Calculated properties

We ran HSE06 on r2SCAN geometries on an O atom (bonded to 1 Ga and 2 Zn; 3.39 Å from the defect) at interstitial H (charge +1; as a hydroxyl; nearest metals Ga at 2.4 Å, Zn at 2.6 Å, Ga at 3.2 Å, Zn at 3.4 Å and Zn at 3.6 Å) in a-GaZnO (Ga:Zn = 1:1) (remark: such values missed their lab check; a learned potential made the glass; includes a lasting rearrangement of the glass) and found that its quadrupole coupling C_Q of ¹⁷O is 4.14 MHz. When an O atom (neighbours Ga at 1.91 Å (which has 4 O), Zn at 1.94 Å (4 O), Zn at 1.99 Å (3 O), Zn at 2.13 Å (4 O); 2.28 Å from the defect) at an O vacancy (charge +2; the missing O was bonded to 1 Ga and 3 Zn; nearest metals Zn at 2.2 Å, Zn at 2.3 Å, Zn at 2.3 Å, Ga at 2.7 Å and Zn at 3.2 Å) in amorphous oxide with a metal composition of In:Ga:Zn = 1:1:2 is calculated with HSE06 on r2SCAN geometries (remark: such values missed their lab check; a learned potential made the glass; the sign means little, as η is near 1), the quadrupole coupling C_Q of ¹⁷O is 2.14 MHz and the field-gradient asymmetry η is 0.84. We ran r2SCAN with semicore states on an O atom (bonded to 1 In, 2 Ga and 1 Zn at 1.85 to 2.22 Å) in amorphous oxide with a metal composition of In:Ga:Zn = 1:4:1 (defect-free, quenched sample 5) (remark: such values missed their lab check; a learned potential made the glass) and found that its quadrupole coupling C_Q of ¹⁷O is 3.35 MHz. When an O atom (bonded to 2 In and 1 Ga; 2.69 Å from the defect) at interstitial H (charge -1; as a hydroxyl; nearest metals Ga at 2.4 Å, Ga at 2.5 Å, In at 2.6 Å, Ga at 2.7 Å and In at 2.9 Å) in amorphous oxide with a metal composition of In:Ga:Zn = 2:3:1 is calculated with HSE06 on r2SCAN geometries (remark: such values missed their lab check; a learned potential made the glass; it may ionize in a larger cell; metals trap two of the electrons, and in HSE06 such forms are almost never as stable as charge +1), the quadrupole coupling C_Q of ¹⁷O is 5.56 MHz. We ran LAK on r2SCAN geometries on an O atom (bonded to 4 In; 2.97 Å from the defect) at interstitial H (charge +1; as a hydroxyl; nearest metals Zn at 2.6 Å, In at 2.6 Å, In at 2.7 Å, In at 2.7 Å and In at 2.8 Å) in amorphous oxide with a metal composition of In:Ga:Zn = 5:1:3 (remark: such values missed their lab check; a learned potential made the glass) and found that its quadrupole coupling C_Q of ¹⁷O is 1.64 MHz. We ran HSE06 on r2SCAN geometries on an O atom (bonded to 4 In; 3.61 Å from the defect) at an O vacancy with one H 3.1 Å away (charge -1; as H on metal; the missing O was bonded to 4 In; the metals nearest to the vacant site are In at 1.7 Å, In at 1.9 Å, In at 2.2 Å, In at 3.1 Å and In at 3.7 Å) in amorphous oxide with a metal composition of In:Ga:Zn = 10:1:1 (remark: such values missed their lab check; a learned potential made the glass; it may ionize in a larger cell; metals trap two of the electrons, and in HSE06 such forms are almost never as stable as charge +1) and found that its quadrupole coupling C_Q of ¹⁷O is -0.87 MHz. When an O atom (bonded to 1 In and 3 Zn; 3.34 Å from the defect) at an O vacancy (charge 0; the missing O was bonded to 1 Ga and 3 Zn; nearest metals Ga at 1.4 Å, Zn at 1.7 Å, Zn at 1.8 Å, Zn at 2.5 Å and Zn at 3.5 Å) in amorphous oxide with a metal composition of In:Ga:Zn = 1:3:6 is calculated with r²SCAN (remark: such values missed their lab check; a learned potential made the glass), the quadrupole coupling C_Q of ¹⁷O is 1.13 MHz and the field-gradient asymmetry η is 0.28. When an O atom (bonded to 3 In and 1 Zn; 3.31 Å from the defect) at an O vacancy (charge 0; the missing O was bonded to 2 In, 1 Ga and 1 Zn; nearest metals In at 2.3 Å, In at 2.4 Å, Zn at 2.5 Å, Ga at 3.0 Å and Zn at 3.2 Å) in amorphous oxide with a metal composition of In:Ga:Zn = 2:1:3 is calculated with r²SCAN (remark: such values missed their lab check; a learned potential made the glass), the quadrupole coupling C_Q of ¹⁷O is 2.81 MHz and the field-gradient asymmetry η is 0.61. We ran r²SCAN on an O atom (bonded to 1 In, 1 Ga and 1 Zn; 3.71 Å from the defect) at interstitial H (charge -1; as a hydroxyl; nearest metals In at 2.6 Å, In at 2.6 Å, Ga at 2.7 Å, In at 2.7 Å and Ga at 3.0 Å) in amorphous oxide with a metal composition of In:Ga:Zn = 3:2:1 (remark: such values missed their lab check; a learned potential made the glass; it may ionize in a larger cell; metals trap two of the electrons, and in HSE06 such forms are almost never as stable as charge +1; the sign means little, as η is near 1) and found that its quadrupole coupling C_Q of ¹⁷O is 3.34 MHz and its field-gradient asymmetry η is 0.99. We ran LAK on r2SCAN geometries on an O atom (neighbours Ga at 1.94 Å (which has 6 O), In at 2.19 Å (5 O), In at 2.22 Å (6 O), In at 2.27 Å (6 O); 2.46 Å from the defect) at interstitial H (charge -1; as H on metal; nearest metals In at 1.7 Å, In at 2.3 Å, Ga at 3.0 Å, In at 3.1 Å and Ga at 3.1 Å) in a-InGaO (In:Ga = 1:2) (remark: such values missed their lab check; a learned potential made the glass; usually not the lowest form at this charge) and found that its quadrupole coupling C_Q of ¹⁷O is -2.57 MHz and its field-gradient asymmetry η is 0.33. We ran r²SCAN on an O atom (bonded to 2 In and 2 Zn; 3.02 Å from the defect) at an O vacancy (charge +2; the missing O was bonded to 3 In; nearest metals In at 2.0 Å, In at 2.3 Å, Zn at 3.3 Å, In at 3.3 Å and In at 3.6 Å) in amorphous In-Zn oxide (In:Zn = 2:1) (remark: such values missed their lab check; a learned potential made the glass; the structure isn't a minimum in HSE06; includes a lasting rearrangement of the glass) and found that its quadrupole coupling C_Q of ¹⁷O is -2.29 MHz and its field-gradient asymmetry η is 0.76. When an O atom (bonded to 2 Ga and 1 Zn; 3.65 Å from the defect) at interstitial H (charge -1; as a hydroxyl; nearest metals Ga at 2.4 Å, Ga at 2.6 Å, Zn at 2.7 Å, Ga at 3.0 Å and Ga at 3.2 Å) in a-GaZnO (Ga:Zn = 5:1) is calculated with HSE06 on r2SCAN geometries (remark: such values missed their lab check; a learned potential made the glass; metals trap two of the electrons; includes a lasting rearrangement of the glass), the quadrupole coupling C_Q of ¹⁷O is 5.56 MHz. We ran HSE06 on r2SCAN geometries on an O atom (bonded to 1 In and 2 Ga; 3.30 Å from the defect) at an O vacancy holding one H (charge +1; as H on metal; the missing O was bonded to 1 In and 2 Ga; nearest metals Ga at 1.7 Å, In at 2.7 Å, Ga at 2.9 Å, Ga at 3.0 Å and Zn at 3.1 Å) in amorphous In-Ga-Zn oxide (In:Ga:Zn = 1:2:1) (remark: such values missed their lab check; a learned potential made the glass) and found that its quadrupole coupling C_Q of ¹⁷O is 4.63 MHz. We ran r²SCAN on an O atom (bonded to 3 In and 1 Ga; to 2 In and 1 Ga without the defect; 2.52 Å from the defect) at interstitial H (charge -1; as H on metal; nearest metals In at 1.9 Å, In at 2.0 Å, Ga at 2.7 Å, In at 3.2 Å and In at 3.2 Å) in amorphous In-Ga oxide (In:Ga = 3:1) (remark: such values missed their lab check; a learned potential made the glass; usually not the lowest form at this charge; includes a lasting rearrangement of the glass) and found that its quadrupole coupling C_Q of ¹⁷O is -1.47 MHz and its field-gradient asymmetry η is 0.87. We ran r2SCAN with semicore states on an O atom (bonded to 2 In and 2 Zn at 1.95 to 2.21 Å) in amorphous In-Zn oxide (In:Zn = 1:1) (defect-free, quenched sample 7) (remark: such values missed their lab check; a learned potential made the glass) and found that its quadrupole coupling C_Q of ¹⁷O is 3.04 MHz. We ran r²SCAN on an O atom (bonded to 1 In and 2 Ga; 3.20 Å from the defect) (the higher in coupling of 2 such) at an O vacancy (charge 0; the missing O was bonded to 3 Ga; nearest metals Ga at 1.4 Å, Ga at 1.6 Å, Ga at 2.8 Å, Ga at 3.2 Å and Ga at 3.4 Å) in a-InGaO (In:Ga = 1:5) (remark: such values missed their lab check; a learned potential made the glass) and found that its quadrupole coupling C_Q of ¹⁷O is 5.29 MHz and its field-gradient asymmetry η is 0.21. We ran r2SCAN with semicore states on an O atom (bonded to 2 In and 2 Zn at 1.89 to 2.45 Å) in a-InZnO (In:Zn = 5:1) (defect-free, quenched sample 6) (remark: such values missed their lab check; a learned potential made the glass) and found that its quadrupole coupling C_Q of ¹⁷O is 3.29 MHz. We ran HSE06 on r2SCAN geometries on an O atom (bonded to 1 In, 1 Ga and 2 Zn; 3.17 Å from the defect) at an O vacancy holding one H (charge +1; as H on metal; the missing O was bonded to 1 In and 2 Ga; nearest metals Ga at 1.7 Å, Ga at 2.2 Å, In at 2.3 Å, In at 3.0 Å and Zn at 3.4 Å) in amorphous oxide with a metal composition of In:Ga:Zn = 2:1:1 (remark: such values missed their lab check; a learned potential made the glass) and found that its quadrupole coupling C_Q of ¹⁷O is 3.68 MHz. We ran r2SCAN with semicore states on an O atom (bonded to 3 In and 1 Ga at 2.00 to 2.37 Å) in amorphous oxide with a metal composition of In:Ga:Zn = 2:1:2 (defect-free, quenched sample 7) (remark: such values missed their lab check; a learned potential made the glass) and found that its quadrupole coupling C_Q of ¹⁷O is 4.15 MHz. When an O atom (bonded to 2 In and 1 Zn at 1.92 to 2.22 Å) in amorphous In-Ga-Zn oxide (In:Ga:Zn = 3:1:1) (defect-free, quenched sample 5) is calculated with LAK on r2SCAN geometries (remark: such values missed their lab check; a learned potential made the glass), the quadrupole coupling C_Q of ¹⁷O is 5.01 MHz. When an O atom (bonded to 2 In and 1 Ga; 2.89 Å from the defect) at an O vacancy (charge +2; the missing O was bonded to 3 In and 1 Ga; nearest metals Ga at 1.8 Å, In at 2.1 Å, In at 2.1 Å, In at 2.6 Å and Ga at 3.8 Å) in a-InGaO (In:Ga = 2:1) is calculated with LAK on r2SCAN geometries (remark: such values missed their lab check; a learned potential made the glass; includes a lasting rearrangement of the glass; the sign means little, as η is near 1), the quadrupole coupling C_Q of ¹⁷O is -4.52 MHz. When an O atom (bonded to 3 In and 1 Zn at 2.03 to 2.35 Å) in amorphous In-Ga-Zn oxide (In:Ga:Zn = 5:1:6) (defect-free, quenched sample 7) is calculated with LAK on r2SCAN geometries (remark: such values missed their lab check; a learned potential made the glass), the quadrupole coupling C_Q of ¹⁷O is -3.00 MHz. We ran LAK on r2SCAN geometries on an O atom (bonded to 1 Ga and 2 Zn; 2.88 Å from the defect) at an O vacancy holding one H (charge -1; as H on metal; the missing O was bonded to 3 Ga; nearest metals Ga at 1.5 Å, Ga at 1.9 Å, Ga at 2.0 Å, Zn at 2.5 Å and Zn at 3.4 Å) in a-GaZnO (Ga:Zn = 1:2) (remark: such values missed their lab check; a learned potential made the glass; it may ionize in a larger cell; metals trap two of the electrons, and in HSE06 such forms are almost never as stable as charge +1) and found that its quadrupole coupling C_Q of ¹⁷O is 3.55 MHz. When an O atom (bonded to 2 Ga and 1 Zn; 2.45 Å from the defect) at interstitial H (charge -1; as H on metal; nearest metals Zn at 1.6 Å, Ga at 1.9 Å, Ga at 2.9 Å, Ga at 2.9 Å and Ga at 3.0 Å) in a-GaZnO (Ga:Zn = 2:1) is calculated with r²SCAN (remark: such values missed their lab check; a learned potential made the glass; usually not the lowest form at this charge; the sign means little, as η is near 1), the quadrupole coupling C_Q of ¹⁷O is -4.33 MHz and the field-gradient asymmetry η is 0.98. We ran HSE06 on r2SCAN geometries on an O atom (bonded to 1 In, 1 Ga and 1 Zn; 3.30 Å from the defect) at an O vacancy (charge +2; the missing O was bonded to 1 In, 1 Ga and 2 Zn; nearest metals Zn at 2.2 Å, Zn at 2.4 Å, Ga at 2.5 Å, In at 2.6 Å and Ga at 3.5 Å) in amorphous InGaZnO4 (a-InGaZnO4) (remark: such values missed their lab check; a learned potential made the glass; the sign means little, as η is near 1) and found that its quadrupole coupling C_Q of ¹⁷O is 5.35 MHz. We ran HSE06 on r2SCAN geometries on an O atom (bonded to 4 Zn; 3.78 Å from the defect) at interstitial H (charge +1; as a hydroxyl; nearest metals Zn at 2.3 Å, Zn at 2.4 Å, Zn at 2.4 Å, Ga at 2.6 Å and Zn at 3.1 Å) in a-GaZnO (Ga:Zn = 1:5) (remark: such values missed their lab check; a learned potential made the glass; includes a lasting rearrangement of the glass) and found that its quadrupole coupling C_Q of ¹⁷O is -1.48 MHz. We ran r²SCAN on an O atom (bonded to 4 Zn; 3.14 Å from the defect) at an O vacancy with one H 4.2 Å away (charge -1; as H on metal; the missing O was bonded to 4 Zn; the metals nearest to the vacant site are Zn at 1.5 Å, Zn at 1.7 Å, In at 2.1 Å, Zn at 2.7 Å and Zn at 3.3 Å) in amorphous oxide with a metal composition of In:Ga:Zn = 1:1:4 (remark: such values missed their lab check; a learned potential made the glass; it may ionize in a larger cell; metals trap two of the electrons, and in HSE06 such forms are almost never as stable as charge +1) and found that its quadrupole coupling C_Q of ¹⁷O is -2.33 MHz and its field-gradient asymmetry η is 0.65. When an O atom (bonded to 4 Zn; 3.08 Å from the defect) at interstitial H (charge -1; as a hydroxyl; nearest metals Zn at 2.3 Å, Zn at 2.5 Å, Zn at 2.7 Å, In at 2.7 Å and In at 2.7 Å) in a-InZnO (In:Zn = 1:3) is calculated with HSE06 on r2SCAN geometries (remark: such values missed their lab check; a learned potential made the glass; it may ionize in a larger cell; metals trap two of the electrons, and in HSE06 such forms are almost never as stable as charge +1), the quadrupole coupling C_Q of ¹⁷O is -2.09 MHz. We ran HSE06 on r2SCAN geometries on an O atom (bonded to 3 In; 2.61 Å from the defect) at an O vacancy (charge +2; the missing O was bonded to 2 In and 1 Ga; nearest metals In at 2.3 Å, In at 2.4 Å, Ga at 3.3 Å, In at 3.4 Å and In at 3.6 Å) in a-InGaO (In:Ga = 1:1) (remark: such values missed their lab check; a learned potential made the glass) and found that its quadrupole coupling C_Q of ¹⁷O is 5.26 MHz.